Task: estimate the ωB97M-V//r2SCAN+rVV10 result for the reaction O-HfCl3* + H2O2 → O-HfCl2(OOH)* + HCl (co-reactant's ligand exchange; following O-H* + HfCl4 → O-HfCl3* + HCl; the grafted Hf is bonded to one O and one OH of the surface) on α-cristobalite SiO2(101) with 4.9 single silanols per nm² (1.63 nm² cell) (remark: r2SCAN+rVV10 missed its lab check on barriers).
Answer: forward reaction barrier from the adsorbed state 1.10 eV, saddle-point energy relative to the separated reactants 0.15 eV, ΔE‡_rev (adsorbed products) 0.11 eV and effective energy barrier including the desorption step (largest climb from any state to any later state) 1.10 eV

Q: What does r2SCAN + T-matrix and Boltzmann transport give for a substitutional Sb impurity (Sb_Si) in diamond cubic elemental silicon (Fd-3m, No. 227) (charge +1, no free-carrier scattering, 1e20 defects/cm³) (remark: this method missed its lab check on dopants that give free carriers)?
A: The lattice thermal conductivity κ_L at 200 K is 105 W m⁻¹ K⁻¹, the lattice thermal conductivity κ_L at 400 K is 59.8 W m⁻¹ K⁻¹ and the lattice thermal conductivity κ_L at 600 K is 42.5 W m⁻¹ K⁻¹.

Q: What does rev-vdW-DF2 give for AlH2 adsorbed on θ-CuAl2(001) with Al termination?
A: The net atoms-in-molecules (AIM) charge of the adsorbate is -0.66 e, the adsorption-induced work function change at a coverage of one adsorbate per 1.46 nm² is 0.08 eV and the highest harmonic wavenumber of the adsorbate is 1197 cm^-1.

Q: What does LAK on r2SCAN geometries give for an O atom (neighbours Zn at 1.94 Å (which has 4 O), Zn at 2.00 Å (4 O), Zn at 2.16 Å (5 O), In at 2.18 Å (6 O); H at 2.21 Å; 2.21 Å from the defect) with the most spin in its sphere at interstitial H (charge 0; as H on metal; nearest metals Zn at 1.7 Å, In at 2.7 Å, In at 2.7 Å, In at 2.8 Å and In at 3.0 Å) in amorphous phase of In-Ga-Zn-O with 4:1:1 cation stoichiometry (remark: a learned potential made the glass; this form is never the stable one in HSE06)?
A: The ¹⁷O isotropic hyperfine coupling constant is -62.0 MHz, the principal ¹⁷O HFCC (smallest in magnitude) is -17.0 MHz, the oxygen-17 principal hyperfine parameter A of intermediate magnitude is -18.0 MHz and the principal ¹⁷O hyperfine coupling constant of largest magnitude is -152 MHz.

Task: estimate the r2SCAN meta-GGA result for a Zn atom (neighbours O at 1.91, 1.93 and 1.95 Å; nearest metal In at 2.92 Å; 2.03 Å from the defect) at an O vacancy (charge +1; the missing O was bonded to 1 In and 3 Zn; nearest metals Zn at 2.0 Å, In at 2.1 Å, Zn at 2.2 Å, Zn at 2.5 Å and Zn at 3.4 Å) in amorphous InGaZnO4 (a-InGaZnO4) (remark: a learned potential made the glass; it may ionize in a larger cell; this form is never the stable one in HSE06).
Answer: s-projected atomic spin population (PAW sphere) 0.011 electrons, p-orbital spin population in the atom's PAW sphere 0.009 electrons and d contribution to the atomic spin moment inside the PAW sphere 0.006 electrons

Q: What does r2SCAN meta-GGA give for Au solute at the Σ5(310)[001] STGB in fcc Cu (one solute atom per 0.81 nm²) (remark: not checked against measurements)?
A: The FS segregation energy with the solute in its most stable site on either fracture surface, substitutional site in bulk Cu as zero (negative = bound) is -0.65 eV.

Task: estimate the HSE06-D3(BJ)//r2SCAN+rVV10 result for the etch step (*N)2(*NH)Si(NH2) + HF(g) + NH3(g) → (*N)2(*NH)SiF + NH3(g) + NH3(g) (HF replacing NH2, with NH3 as the proton's relay) on amorphous Si3N4 functionalized with NH2 (4.3/nm²) and NH (4.3/nm²) (at the Si that starts bonded to N at 1.71, N at 1.71, N at 1.81 and N at 1.85 Å, whose 1.71 Å bond breaks, 1.16 nm² cell) (remark: one patch of a glass that a learned potential made; one site of one small amorphous model; the surface is metastable, as it has a lower form).
Answer: calculated energy gap E_g of the thin slab with its surface states prior to the reaction 4.34 eV, pre-reaction highest occupied energy level of the slab with respect to vacuum -5.17 eV and LUMO level of the slab before the etch step (E_vac = 0) -0.83 eV

Task: estimate the DFT-LDA result for perovskite SrTiO3 with 2 Sr replaced by La and 2 Ti by Ga in a supercell of 8 formula units (one quasi-random cell, stress-free, space group Amm2, pseudocubic axes a ≤ b ≤ c, single domain at 0 K and fixed strain) (remark: the same calculation in r2SCAN+rVV10 missed its lab check; functionals disagree over twofold along one direction; functionals disagree on whether it's polar; the cell is polar, so this may be a frozen ferroelectric's response; omits the quantum motion that keeps real SrTiO3 non-polar).
Answer: mean static dielectric constant ε_0 159, static dielectric tensor component ε_aa 220, static dielectric constant along b 129 and static dielectric constant along c 129